First-principles data

AsP5 (Cm, #8), two-dimensional crystal, 3 ML by r2SCAN+rVV10 => orientationally averaged effective hole mass (harmonic average) 0.332 m0
Te2Se (R3m, #160), two-dimensional crystal, 2 ML by rVV10 => orientationally averaged effective hole mass (harmonic average) 0.756 m0
Ba2LuScAu2Te6 (C2/m, #12) by AM05 => orientationally averaged effective hole mass (harmonic average) 0.243 m0
Sn2SSe3 (Pmn21, #31) by r2SCAN+D3(BJ) (remark: doubtful) => orientationally averaged effective hole mass (harmonic average) 0.487 m0
Mg2Cd3Se2Te3 (Cm, #8) by GGA-PBEsol (remark: doubtful) => orientationally averaged effective hole mass (harmonic average) 0.506 m0
CsAlTe2 (I4/mcm, #140) by DFT-LDA => orientationally averaged effective hole mass (harmonic average) 0.544 m0
CaAl2O4 (P21/m) by BLYP => orientationally averaged effective hole mass (harmonic average) 1.153 m0
MgPb2S2Se (P-3m1, #164) by DFT-LDA (remark: doubtful: the gap is so narrow that the bands may be inverted) => orientationally averaged effective hole mass (harmonic average) 0.220 m0
AsSe2 (C2/m, #12), two-dimensional crystal, 5 ML by rVV10 => orientationally averaged effective hole mass (harmonic average) 0.349 m0
La3MnInS7 (P63, #173) by GGA-PBEsol (remark: not the ground state) => orientationally averaged effective hole mass (harmonic average) 2.409 m0, polycrystalline shear modulus in the Voigt-Reuss-Hill approximation 26.03 GPa, E_VRH 67.29 GPa, second-order elastic constant C11 100.4 GPa, second-order elastic constant C12 32.27 GPa, second-order elastic constant C13 43.54 GPa
Br2ICl (C2/m, #12) by r2SCAN+D3(BJ) => orientationally averaged effective hole mass (harmonic average) 1.313 m0, polycrystalline shear modulus in the Voigt-Reuss-Hill approximation 5.35 GPa, E_VRH 13.84 GPa, alloy formation enthalpy from the Cmcm parent compounds BrCl and BrI -19.05 meV/atom, VRH Poisson's ratio 0.294
Li8O2BrCl3 (Amm2) by r²SCAN (remark: doubtful) => orientationally averaged effective hole mass (harmonic average) 1.992 m0
uranium difluoride dioxide (R-3m, #166), two-dimensional crystal, 4 ML by rVV10+SOC => orientationally averaged effective hole mass (harmonic average) 4.716 m0
ZnAlGaSeTe3 (P1, #1) by HSE => orientationally averaged effective hole mass (harmonic average) 0.315 m0, alloy formation enthalpy from the P1 parent compounds ZnAl2SeTe3 and ZnGa2SeTe3 0.772 meV/atom
KBiSSe (R3m, #160) by rMS-RPBEl (remark: doubtful) => orientationally averaged effective hole mass (harmonic average) 1.701 m0
SnSSe (P63mc), sheet, 2 layers by DFT-LDA => orientationally averaged effective hole mass (harmonic average) 0.371 m0
Na5BrI4 (I4/mmm, #139) by r²SCAN => orientationally averaged effective hole mass (harmonic average) 1.029 m0
CsVCl6 (C2/m) by vdW-DF-C09 (remark: doubtful: it relaxed to a cell whose proportions differ from the given one's by over 8%) => orientationally averaged effective hole mass (harmonic average) 1.315 m0
nickel metasilicate (C2/c, #15) by GGA-PBEsol (remark: doubtful) => orientationally averaged effective hole mass (harmonic average) 7.820 m0
Hf2SnS4Se2 (Cm), sheet, 1 layer by rev-vdW-DF2 => orientationally averaged effective hole mass (harmonic average) 0.323 m0
In2ZrTiF10 (Cm, #8) by r²SCAN (remark: doubtful) => orientationally averaged effective hole mass (harmonic average) 1.011 m0
BiSb7S12 (Pm, #6) by r2SCAN+D3(BJ) => orientationally averaged effective hole mass (harmonic average) 0.735 m0, alloy formation enthalpy from the Pnma parent compounds Sb2S3 and Bi2S3 2.497 meV/atom
Tl2HfSe3 (P21/m, #11), two-dimensional crystal, 1L by r2SCAN+rVV10 => orientationally averaged effective hole mass (harmonic average) 0.406 m0
VTe2H (R3m) by TASK => orientationally averaged effective hole mass (harmonic average) 0.458 m0